Computed values

| Formula | Symmetry | System | Theory | Result |
|---|---|---|---|---|
| one Au atom on a free-standing trigonal-prismatic (1H) WSe$_{2}$ monolayer missing one Se atom from its upper face | - | binding site reached from above the sheet | r2SCAN+rVV10 | Q$_{B}$(Au) -0.34 e; Hirshfeld magnetic moment of Au 0.12 Bohr magnetons; total magnetic moment 1 Bohr magnetons; closest Au–W distance 2.69 angstrom |
| one Au adatom on freestanding perfect 1H-MoS$_{2}$ monolayer with the in-plane lattice expanded by 4% biaxially | - | at the site where it adsorbs | r2SCAN+rVV10 | Q$_{B}$(Au) -0.05 e; Hirshfeld magnetic moment of Au 0.62 Bohr magnetons; total magnetic moment 1 Bohr magnetons; closest Au–S distance 2.29 angstrom |
| Rh | Fm$\bar{3}$m | Au substituting for Rh at the unstable stacking fault for 1/6[11$\bar{2}$] slip on (111) | r²SCAN | Bader charge on Au at the site closest to the fault plane -0.28 e; shortest interatomic distance from Au at the site adjacent to the fault plane (closest site) 2.687 angstrom; net atomic charge of Au from Bader analysis, far from the fault -0.27 e; Au nearest-neighbour distance far from the fault plane 2.728 angstrom; relaxation volume Ω$_{rel}$ in the bulk-like region distant from the fault 3.6 Å³ |